First-principles data

We ran PBE+D3(BJ) on Bi4Sb4S6Te3Se3 (space group Pm) and found that its density is 6.511 g/cm3, its average nearest-neighbor distance ⟨d_NN⟩ is 2.802 Å, its lattice parameter a is 7.041 Å, its b-axis lattice constant is 4.074 Å, its c is 19.13 Å and its conventional unit-cell parameter β is 97.12 °. When MgCdO2 (space group Pm) is calculated with r²SCAN, the density is 4.994 g/cm3, the average nearest-neighbor distance ⟨d_NN⟩ is 2.020 Å, the lattice parameter a is 5.883 Å, the b-axis lattice constant is 3.376 Å, the c is 8.475 Å and the conventional unit-cell parameter β is 90.07 °. When Co4Si3Ge (space group Im-3m) is calculated with GGA-PBEsol, the density is 7.528 g/cm3, the average nearest-neighbor distance ⟨d_NN⟩ is 2.414 Å, the lattice parameter a is 5.574 Å, the average distance between Si and its 8 nearest neighbours is 2.414 Å and the average distance between Ge and its 8 nearest neighbours is 2.414 Å. When W2MoS6O3 (space group Cmmm) is calculated with GGA-PBEsol, the density is 4.309 g/cm3, the average nearest-neighbor distance ⟨d_NN⟩ is 2.114 Å, the lattice parameter a is 9.112 Å, the b-axis lattice constant is 15.79 Å, the c is 3.770 Å and the average distance between O and its 2 nearest neighbours is 1.885 Å. We ran GGA-PBEsol on Sc3InGa2N6 (space group Cm) and found that its density is 6.049 g/cm3, its average nearest-neighbor distance ⟨d_NN⟩ is 2.172 Å, its lattice parameter a is 16.10 Å, its b-axis lattice constant is 3.140 Å, its c is 5.448 Å and its conventional unit-cell parameter β is 109.4 °. When Pd2CdHg3Al2 (space group Pm) is calculated with GGA-PBEsol, the density is 10.89 g/cm3, the average nearest-neighbor distance ⟨d_NN⟩ is 2.642 Å, the lattice parameter a is 6.496 Å, the b-axis lattice constant is 3.435 Å, the c is 6.720 Å and the conventional unit-cell parameter β is 94.44 °. When Hf2SnPbSi4O16 (space group Imm2) is calculated with GGA-PBE, the density is 6.960 g/cm3, the average nearest-neighbor distance ⟨d_NN⟩ is 1.850 Å, the lattice parameter a is 6.437 Å, the b-axis lattice constant is 6.444 Å, the c is 12.09 Å and the average distance between Sn and its 6 nearest neighbours is 2.080 Å. When Mg3Cu3Ag2 (space group C222) is calculated with GGA-PBEsol, the density is 6.537 g/cm3, the average nearest-neighbor distance ⟨d_NN⟩ is 2.687 Å, the lattice parameter a is 5.446 Å, the b-axis lattice constant is 8.156 Å, the c is 5.482 Å and the average distance between Cu and its 12 nearest neighbours is 2.780 Å. We ran GGA-PBEsol on In6P2As2BiSb (space group C2) and found that its density is 5.734 g/cm3, its average nearest-neighbor distance ⟨d_NN⟩ is 2.648 Å, its lattice parameter a is 6.188 Å, its b-axis lattice constant is 18.62 Å, its c is 6.190 Å and its conventional unit-cell parameter β is 90.01 °. We ran PBE+D3(BJ) on InGa3Se4 (space group Pm) and found that its density is 5.196 g/cm3, its average nearest-neighbor distance ⟨d_NN⟩ is 2.492 Å, its lattice parameter a is 6.651 Å, its b-axis lattice constant is 3.836 Å, its c is 8.328 Å and its conventional unit-cell parameter β is 105.7 °. We ran GGA-PBE on CsPbCl2F (space group Cmmm) and found that its density is 4.386 g/cm3, its average nearest-neighbor distance ⟨d_NN⟩ is 2.873 Å, its lattice parameter a is 9.579 Å, its b-axis lattice constant is 11.65 Å, its c is 5.835 Å and its average distance between F and its 2 nearest neighbours is 2.403 Å. We ran GGA-PBEsol on ScGa3O6 (space group R3) and found that its density is 5.540 g/cm3, its average nearest-neighbor distance ⟨d_NN⟩ is 1.964 Å, its lattice parameter a is 5.135 Å, its c is 13.79 Å, its average distance between Sc and its 6 nearest neighbours is 2.145 Å and its average distance between Ga and its 6 nearest neighbours is 2.011 Å. When MgGeP2 (space group I-42d) is calculated with GGA-PBEsol, the density is 3.012 g/cm3, the average nearest-neighbor distance ⟨d_NN⟩ is 2.380 Å, the lattice parameter a is 5.766 Å, the c is 10.54 Å and the average distance between Mg and its 4 nearest neighbours is 2.534 Å. Measurements on MgGeP2 (sphalerite, F-43m) find a density of 2.92 g/cm³ (298 K, X-ray). When HfZrSi2C4 (space group Cm) is calculated with GGA-PBEsol, the density is 6.155 g/cm3, the average nearest-neighbor distance ⟨d_NN⟩ is 1.954 Å, the lattice parameter a is 21.63 Å, the b-axis lattice constant is 3.291 Å, the c is 5.804 Å and the conventional unit-cell parameter β is 102.4 °. We ran PBE+D3(BJ) on Ga4TeSeS2 (space group P3m1) and found that its density is 4.696 g/cm3, its average nearest-neighbor distance ⟨d_NN⟩ is 2.448 Å, its lattice parameter a is 3.776 Å, its c is 15.74 Å, its average distance between Se and its 3 nearest neighbours is 2.483 Å and its average distance between Te and its 3 nearest neighbours is 2.603 Å. We ran GGA-PBEsol on Zn4SeS3 (space group P-43m) and found that its density is 4.545 g/cm3, its average nearest-neighbor distance ⟨d_NN⟩ is 2.339 Å, its lattice parameter a is 5.424 Å, its average distance between S and its 4 nearest neighbours is 2.329 Å and its average distance between Se and its 4 nearest neighbours is 2.410 Å. We ran GGA-PBEsol on RbSnCl3 (space group P21/m) and found that its density is 3.214 g/cm3, its average nearest-neighbor distance ⟨d_NN⟩ is 2.689 Å, its lattice parameter a is 5.714 Å, its b-axis lattice constant is 7.204 Å, its c is 8.143 Å and its conventional unit-cell parameter β is 106.8 °. We ran GGA-PBEsol on YAl4N5 (space group Immm) and found that its density is 4.584 g/cm3, its average nearest-neighbor distance ⟨d_NN⟩ is 2.032 Å, its lattice parameter a is 2.950 Å, its b-axis lattice constant is 4.393 Å, its c is 14.92 Å and its average distance between Al and its 6 nearest neighbours is 2.103 Å. We ran GGA-PBE on Ba3MgZn2B3O9F3 (space group R3) and found that its density is 4.513 g/cm3, its average nearest-neighbor distance ⟨d_NN⟩ is 1.767 Å, its lattice parameter a is 8.899 Å, its c is 12.88 Å, its average distance between Zn and its 5 nearest neighbours is 2.065 Å and its average distance between Mg and its 5 nearest neighbours is 2.010 Å. When K2PdBrCl3 (space group Amm2) is calculated with GGA-PBEsol, the density is 2.978 g/cm3, the average nearest-neighbor distance ⟨d_NN⟩ is 2.575 Å, the lattice parameter a is 4.141 Å, the b-axis lattice constant is 10.24 Å, the c is 9.751 Å and the average distance between each Br atom and its closest neighbour is 2.416 Å. We ran GGA-PBE on Cd3MgZn2S4Se2 (space group P3m1) and found that its density is 4.351 g/cm3, its average nearest-neighbor distance ⟨d_NN⟩ is 2.474 Å, its lattice parameter a is 4.115 Å, its c is 20.26 Å, its average distance between Zn and its 4 nearest neighbours is 2.457 Å and its average distance between Mg and its 4 nearest neighbours is 2.565 Å. We ran r²SCAN on Sn2Si3GeN8 (space group Pm) and found that its density is 4.824 g/cm3, its average nearest-neighbor distance ⟨d_NN⟩ is 1.800 Å, its lattice parameter a is 7.920 Å, its b-axis lattice constant is 3.091 Å, its c is 8.060 Å and its conventional unit-cell parameter β is 117.9 °. We ran GGA-PBE on In3Ga3Al2P8 (space group C2) and found that its density is 3.898 g/cm3, its average nearest-neighbor distance ⟨d_NN⟩ is 2.416 Å, its lattice parameter a is 8.035 Å, its b-axis lattice constant is 11.29 Å, its c is 8.031 Å and its conventional unit-cell parameter β is 90.00 °. When Pb2Sn2Se3S (space group I4/mmm) is calculated with DFT-LDA, the density is 7.343 g/cm3, the average nearest-neighbor distance ⟨d_NN⟩ is 2.935 Å, the lattice parameter a is 5.923 Å, the c is 11.87 Å, the average distance between S and its 6 nearest neighbours is 2.938 Å and the average distance between Se and its 6 nearest neighbours is 2.973 Å. We ran PBE+D3(BJ) on In3GaSeS3 (space group Pm) and found that its density is 4.745 g/cm3, its average nearest-neighbor distance ⟨d_NN⟩ is 2.485 Å, its lattice parameter a is 6.672 Å, its b-axis lattice constant is 3.836 Å, its c is 8.361 Å and its conventional unit-cell parameter β is 105.5 °. When YZrB4 (space group Immm) is calculated with GGA-PBE, the density is 5.561 g/cm3, the average nearest-neighbor distance ⟨d_NN⟩ is 2.114 Å, the lattice parameter a is 3.226 Å, the b-axis lattice constant is 5.600 Å, the c is 7.386 Å and the average distance between Y and its 12 nearest neighbours is 2.627 Å. When Sr2MgN2 (space group I4/mmm) is calculated with r²SCAN, the density is 3.742 g/cm3, the average nearest-neighbor distance ⟨d_NN⟩ is 2.223 Å and the average distance between Mg and its 2 nearest neighbours is 1.960 Å. We ran GGA-PBEsol on FeRu3 (space group Pm-3m) and found that its density is 11.77 g/cm3, its average nearest-neighbor distance ⟨d_NN⟩ is 2.617 Å, its lattice parameter a is 3.700 Å, its average distance between Ru and its 12 nearest neighbours is 2.617 Å and its average distance between Fe and its 12 nearest neighbours is 2.617 Å. When LuGaO3 (space group R3c) is calculated with GGA-PBE, the density is 8.285 g/cm3, the average nearest-neighbor distance ⟨d_NN⟩ is 2.012 Å, the lattice parameter a is 5.402 Å, the c is 13.92 Å and the average distance between Ga and its 6 nearest neighbours is 2.048 Å. In experiments on LuGaO3 (phase not stated), the density is 8.8 g/cm³. We ran GGA-PBEsol on Hg2MgZn5S4Te4 (space group P1) and found that its density is 5.678 g/cm3, its average nearest-neighbor distance ⟨d_NN⟩ is 2.451 Å, its lattice parameter a is 7.219 Å, its b-axis lattice constant is 8.277 Å, its c is 8.317 Å and its average distance between Zn and its 4 nearest neighbours is 2.499 Å. We ran GGA-PBEsol on InBGaAl2P5 (space group R3m) and found that its density is 3.437 g/cm3, its average nearest-neighbor distance ⟨d_NN⟩ is 2.267 Å, its lattice parameter a is 3.787 Å, its c is 47.18 Å, its average distance between In and its 4 nearest neighbours is 2.465 Å and its average distance between B and its 4 nearest neighbours is 2.190 Å. We ran GGA-PBEsol on Hg2PbSn (space group Cmmm) and found that its density is 11.62 g/cm3, its average nearest-neighbor distance ⟨d_NN⟩ is 3.156 Å, its lattice parameter a is 3.381 Å, its b-axis lattice constant is 5.702 Å, its c is 10.78 Å and its average distance between Pb and its 12 nearest neighbours is 3.406 Å.